Calculated properties

Cr2Tl2AsS6 (C2/m, no. 12) by r2SCAN shifted to the HSE06 gap => long-wavelength refractive index 3.32, high-frequency dielectric constant 11.0, real part of the complex refractive index at 589 nm 4.01, birefringence Δn at long wavelengths 0.201, birefringence Δn at 589 nm 0.286, direct absorption edge (α = 1 μm⁻¹) 1.04 eV
PbNa4Si2Se6 (C2, no. 5) by r2SCAN shifted to the HSE06 gap with spin–orbit coupling => long-wavelength refractive index 2.47, high-frequency dielectric constant 6.08, real part of the complex refractive index at 589 nm 2.70, birefringence Δn at long wavelengths 0.149, birefringence Δn at 589 nm 0.188, direct absorption edge (α = 1 μm⁻¹) 2.61 eV